First-principles data

triclinic AuSbS₂ [P1̄, No. 2], neutral S vacancy (V(S)) (3-fold site), 32-atom supercell, referenced to the pure elements by HSE06 (remark: doubtful: it includes the strain energy of another functional's geometry) → formation enthalpy 1.61 eV
tetragonal Pd₁₄InSb [P4/mmm, No. 123], neutral Pd vacancy (V(Pd)) (site 1 of 5), 32-atom supercell, referenced to the pure elements by r²SCAN → formation enthalpy 1.49 eV
orthorhombic MgCd₃S₂Se₂ [Amm2, No. 38], neutral Se antisite on the S site (Se(S)) (next to 4 Cd), 32-atom supercell, referenced to the pure elements by HSE06 → formation enthalpy 0.08 eV
monoclinic ZrTaSn₂S₈ [P2/m, No. 10], neutral Zr antisite on the Sn site (Zr(Sn)) (site 1 of 2), 24-atom supercell, referenced to the pure elements by r2SCAN+D3(BJ) → formation enthalpy -3.19 eV
trigonal Ta₄Nb₂C₃ [P3m1, No. 156], neutral Nb vacancy (V(Nb)) (site 2 of 2), 36-atom supercell, referenced to the pure elements by HSE06 (remark: doubtful: it includes the strain energy of another functional's geometry) → formation enthalpy 5.64 eV
cubic ScHfAl₄ [F4̄3m, No. 216], neutral Hf vacancy (V(Hf)), 48-atom supercell, referenced to the pure elements by PET-OMat-S (machine-learned potential) → formation enthalpy 2.46 eV
palladinite (PdO), neutral H interstitial (Hᵢ), 32-atom host supercell, O-rich regime by PBEsol → formation enthalpy 0.19 eV
orthorhombic HfZr₃N₂ [Cmmm, No. 65], neutral H interstitial (Hᵢ), 24-atom supercell, referenced to the pure elements by HSE06 (remark: doubtful: it includes the strain energy of another functional's geometry) → formation enthalpy -0.59 eV
Zr2TiGeO8 [C2/m], neutral Zr vacancy, 36-atom cell, from the pure elements by r2SCAN+rVV10 → formation enthalpy 16.72 eV
Ge2Si [C2221], neutral Ge vacancy (site 1 of 3), 24-atom cell, Ge-rich by PBEsol → formation enthalpy 2.51 eV
ZrNbZn6 [P4/mmm], neutral Zr vacancy, 32-atom cell, from the pure elements by PBEsol → formation enthalpy 2.95 eV
Sc2TeSe [R-3m], neutral Te interstitial, 28-atom cell, from the pure elements by HSE06 (remark: doubtful: it includes the strain energy of another functional's geometry) → formation enthalpy 3.38 eV
monoclinic SnSi₆ [C2/m, No. 12], neutral Si self-interstitial (Siᵢ), 42-atom host supercell, Sn-rich regime by HSE06 (remark: doubtful: it includes the strain energy of another functional's geometry) → formation enthalpy 3.86 eV
W2VReS8 [Imm2], neutral Re-on-S antisite (site 4 of 4), 24-atom cell, from the pure elements by PBEsol (remark: doubtful: it includes the strain energy of another functional's geometry) → formation enthalpy 6.47 eV
monoclinic PbSnS₂ [C2/m, No. 12], neutral S vacancy (V(S)) (site 4 of 4), 48-atom supercell, referenced to the pure elements by r²SCAN → formation enthalpy 1.82 eV
Mg2AgGeTe4 [I-42m], neutral Mg interstitial, 32-atom cell, from the pure elements by PBEsol → formation enthalpy -1.35 eV